{"formula": "film of Hf₀.₅Zr₀.₅O₂ on SiO₂-covered Si(001)", "case": "Zr atom (bonded to 6 O at 2.01 to 2.34 Å; 2.2 Å from the defect's centre; 3.1 Å into the amorphous Hf0.5Zr0.5O2 from the SiO2/Hf0.5Zr0.5O2 interface nearest the channel's lower face) at an O vacancy (charge 0; 0.9 Å into the amorphous Hf0.5Zr0.5O2 from the SiO2/Hf0.5Zr0.5O2 interface nearest the channel's lower face) in a stack", "xc": "PBEsol ΔSCF on HSE06 geometries", "remark": "atoms' shifts narrowly missed their lab check; one small model of the interface; a final state kept from drawing electrons into an empty level", "Zr 3d chemical shift from the average binding energy in the bulk-like region of the amorphous Hf₀.₅Zr₀.₅O₂ in the absence of the defect [eV]": -0.08, "initial-state (IS) core-level shift ΔE_IS of Zr 3d, with the mean binding energy inside the defect-free amorphous Hf₀.₅Zr₀.₅O₂ taken as zero [eV]": 0.27, "total minus initial-state Zr 3d BE shift, both measured from the mean line inside the amorphous Hf₀.₅Zr₀.₅O₂ with the defect absent [eV]": -0.35}
{"formula": "a-ZrO₂/a-Al₂O₃ stack", "case": "Zr atom (bonded to 6 O at 2.04 to 2.35 Å; 2.3 Å from the defect's centre; 4.2 Å into the amorphous ZrO2 from the interface) at an O vacancy (charge 0; 5.6 Å into the amorphous ZrO2 from the interface) in a stack", "xc": "PBEsol ΔSCF on HSE06 geometries", "remark": "atoms' shifts narrowly missed their lab check; one small model of the interface", "Zr 3d core-level shift (CLS) referenced to the same atom in the defect-free cell [eV]": -1.19, "initial-state contribution to the Zr 3d core-level shift relative to the same atom without the defect [eV]": -0.36, "final-state component of the Zr 3d CLS vs. the same atom in the defect-free cell [eV]": -0.83}
{"formula": "monoclinic hafnium(IV) oxide", "sg": "#14", "case": "complex of substitutional Zr on the Hf site and a N interstitial, charge -1, on the O site with 3 Hf at 2.04 to 2.14 Å, atom: Zr with 7 O at 2.05 to 2.34 Å and 1 N at 2.22 Å, part of the defect", "xc": "PBEsol ΔSCF on r2SCAN geometries", "remark": "such values missed their lab check, which had only other elements", "ΔE_B(Zr 3d) relative to Zr_Hf (q = 0) [eV]": -0.56}
{"formula": "baddeleyite (zirconium(IV) oxide)", "case": "complex of substitutional C on the O site and substitutional Sr on the Zr site, charge 0, on the O site with 3 Zr at 2.05 to 2.16 Å, atom: Zr with 6 O at 1.96 to 2.33 Å and 1 C at 2.18 Å, 2.2 Å from the defect", "xc": "r2SCAN ΔSCF", "remark": "such values missed their lab check, which had only other elements", "Zr 3d XPS chemical shift relative to the defect-free host [eV]": -0.87, "Zr 3d initial-state CLS vs. defect-free bulk [eV]": -0.66, "ΔE_B(Zr 3d) due to final-state effects (vs. the pristine host) [eV]": -0.21}
{"formula": "HfZrO₄ (hafnium zirconate)", "sg": "#7", "case": "complex of substitutional La on the Zr site and a vacancy on the O sublattice, polar orthorhombic phase, Hf and Zr in alternate (001) planes, charge +1, on the O site with 2 Zr at 2.04 to 2.16 Å and 1 Hf at 2.13 Å, atom: Zr with 7 O at 2.00 to 2.89 Å, 2.4 Å from the defect", "xc": "HSE06 ΔSCF on r2SCAN geometries", "remark": "such values missed their lab check, which had only other elements", "Zr 3d XPS chemical shift relative to the defect-free host [eV]": 0.19}
{"formula": "hexagonal lanthanum sesquioxide", "sg": "#164", "case": "complex of substitutional Si on the La site and substitutional Zr on the La site, charge +2, atom: Zr with 6 O at 2.10 to 2.20 Å, part of the defect", "xc": "PBEsol ΔSCF on r2SCAN geometries", "remark": "such values missed their lab check, which had only other elements", "ΔE_B(Zr 3d) relative to Zr_La (q = +1) [eV]": 0.10}
{"formula": "orthorhombic Hf0.5Zr0.5O2(100) on amorphous SiO2", "case": "Zr atom (bonded to 6 O at 2.04 to 2.43 Å and 1 Zr at 3.28 Å; 2.0 Å from the defect's centre; 4.2 Å into the orthorhombic Hf0.5Zr0.5O2 from the interface) at an O vacancy (charge -2; 5.9 Å into the orthorhombic Hf0.5Zr0.5O2 from the interface) in a stack", "xc": "PBEsol ΔSCF on HSE06 geometries", "remark": "atoms' shifts narrowly missed their lab check; one small model of the interface; the alloy is an ordered stand-in", "Zr 3d core-level shift (CLS) referenced to the same atom in the defect-free cell [eV]": -2.01, "initial-state contribution to the Zr 3d core-level shift relative to the same atom without the defect [eV]": -1.09, "final-state component of the Zr 3d CLS vs. the same atom in the defect-free cell [eV]": -0.92}
{"formula": "film of ZrO₂ on SiO₂-covered Si(001)", "case": "Zr atom (bonded to 1 H at 1.83 Å and 4 O at 1.97 to 2.18 Å; bonded to the added H; 1.1 Å into the amorphous SiO2 from the SiO2/ZrO2 interface nearest the channel's upper face) at interstitial H (charge -1; 2.7 Å into the amorphous SiO2 from the SiO2/ZrO2 interface nearest the channel's upper face) in a stack", "xc": "r2SCAN ΔSCF on HSE06 geometries", "remark": "atoms' shifts narrowly missed their lab check; one small model of the interface; a final state kept from drawing electrons into an empty level; includes this model's interface dipole", "Zr 3d chemical shift from the average binding energy in the bulk-like region of the amorphous ZrO₂ in the absence of the defect [eV]": -0.23}